{"compound": "Hf3CoPd2Ge3", "space_group": "Amm2", "method": "r²SCAN", "formation energy [eV/atom]": -0.73}